Simulation summary

neodymium oxide bromide (NdOBr) (P4/nmm, tetragonal) by r2SCAN+rVV10 (remark: 4f moments left out) → net magnetic moment μ 0.00 μB/atom